## Al2MgCaLi2N4 (P1, triclinic)
DD-r2SCANH results
smallest vertical gap relative to the band gap Eg, both from DD-r2SCANH: 0.00 eV